Simulation summary

crystal & system & method & remark & stable defect charge at E$_{F}$ = 0, with E$_{F}$ measured from the VBM of bixbyite In$_{2}$O$_{3}$ [e] & charge state of lowest formation energy with E$_{F}$ at the CBM of In$_{2}$O$_{3}$ in the bixbyite structure [e] \\
\hline
Ti on In's site with added H near the interface of amorphous Al2O3 on bixbyite In2O3(001) & 3.7 Å into the bixbyite In2O3 from interface 1 & HISS & one site in one model; shallow levels aren't counted & 2 & 1 \\